Calculated properties

compound, symmetry, system, theory, remark, result, lab value
RuNiSi4, "R-3m, No. 166", -, MACE-MPA-0 (machine-learned potential), -, G_VRH 18.15 GPa; Hill Young's modulus EH 52.40 GPa; c11 172.1 GPa; c12 139.0 GPa; c13 135.7 GPa; c33 234.9 GPa, -
PtRuNi2Si4, "Pm, No. 6", -, GGA-PBEsol, -, cell volume per atom 13.0 Å^3/atom, -
chalcopyrite CuAlTe2, -, [110] axis strained uniaxially by -2.4%, GGA-PBE, -, wavenumber of the lowest-lying optical phonon at the Brillouin zone centre (negative if imaginary) 56.74 cm^-1, -
Si2CO6, "C2, No. 5", -, GW (G0W0 from PBE), -, computed band gap 9.39 eV, -
YAl4BN6, P3m1, -, GGA-PBE, -, cell volume per atom 11.0 Å^3/atom, -
WMoSe3Te, -, two-dimensional structure, HSE, doubtful, EA 3.83 eV, -
MgTiO3, "C2/c, No. 15", -, PW91, -, computed lowest direct band-gap energy E_dir 3.943 eV, MgTiO3 (R-3): band gap = 3.7 eV (298 K)
TaNbN2, "P-6m2, No. 187", -, LDA, doubtful, N(E) within ~0.2 eV of EF 0.086 states/eV per atom, -
Cu2SbBr, "P3m1, No. 156", -, LDA, -, N(E) within ~0.4 eV of EF 0.394 states/eV per atom, -
Mn2AsBr, P3m1, at 4 GPa, r2SCAN+rVV10, -, DOS(EF) 0.380 states/eV per atom; mean Fermi velocity ⟨vF⟩ 2.564 10⁵ m/s; largest local magnetic moment (spin contribution) 3.786 Bohr magnetons, -
InGaNAs, "Cm, No. 8", -, GGA-PBEsol, -, cell volume per atom 18.8 Å^3/atom, -
Sr3Zr3In2N2, "P-4m2, No. 115", (001)-plane biaxial strain: -2.4%, GGA-PBEsol, -, cell volume per atom 21.1 Å^3/atom, -
In2PAs, "R3m, No. 160", -, PBE+D3(BJ), -, cell volume per atom 27.3 Å^3/atom, -
IrCo3GeSi3, "R3, No. 146", P = 5 GPa, PET-OMat-S (machine-learned potential), -, wavenumber of the lowest-lying optical phonon at the Brillouin zone centre (negative if imaginary) 119.5 cm^-1, -
VPtSi, "F-43m, No. 216", -, PET-OMat-S (machine-learned potential), -, wavenumber of the lowest-lying optical phonon at the Brillouin zone centre (negative if imaginary) 231.5 cm^-1, -
CoPdSi2, "P21, No. 4", (001)-plane biaxial strain: +1%, GGA-PBEsol, -, cell volume per atom 12.3 Å^3/atom, -